DFT results

Task: estimate the LDA result for tetragonal PSc5Se4 [I4/m, No. 87].
Answer: near-Fermi-level density of states (DOS, window half-width ≈ 0.2 eV) 0.522 states/eV per atom

Task: estimate the r²SCAN result for L10 IrTi (under uniaxial strain of -0.8% in the [001] direction).
Answer: near-Fermi-level density of states (DOS, window half-width ≈ 0.2 eV) 0.886 states/eV per atom, ⟨v_F⟩ 4.446 10⁵ m/s and axial stress under uniaxial loading (tensile positive) -1.780 GPa

Q: What does BEEF-vdW give for trigonal ordered Hf0.75Ti0.25P [P3m1, No. 156]?
A: The near-Fermi-level density of states (DOS, window half-width ≈ 0.2 eV) is 0.304 states/eV per atom.

Q: What does r²SCAN give for tetragonal AgCaLa [I4mm, No. 107]?
A: The near-Fermi-level density of states (DOS, window half-width ≈ 0.2 eV) is 1.214 states/eV per atom and the ⟨v_F⟩ is 2.961 10⁵ m/s.

Task: estimate the r2SCAN-L result for monoclinic Ag3SbTe4 [C2/m, No. 12].
Answer: near-Fermi-level density of states (DOS, window half-width ≈ 0.2 eV) 0.434 states/eV per atom

Task: estimate the TASK result for tetragonal Mg5Zr4 [I4/mmm, No. 139].
Answer: near-Fermi-level density of states (DOS, window half-width ≈ 0.2 eV) 0.505 states/eV per atom

Q: What does PBEsol give for Ba2NiAg3Si2 [P3m1]?
A: The near-Fermi-level density of states (DOS, window half-width ≈ 0.2 eV) is 0.443 states/eV per atom, the G_H is 23.69 GPa, the polycrystalline Young's modulus (Hill) is 62.66 GPa, the stiffness matrix element C11 is 115.6 GPa, the stiffness matrix element C12 is 51.26 GPa and the stiffness matrix element C13 is 29.86 GPa.

Q: What does PBEsol give for tetragonal CuOPTh [P4/nmm, No. 129] (+1% equibiaxial strain in (110))?
A: The near-Fermi-level density of states (DOS, window half-width ≈ 0.2 eV) is 0.057 states/eV per atom, the strain energy is 2.320 meV/atom and the avg. in-plane stress (+ = tension) is 2.529 GPa.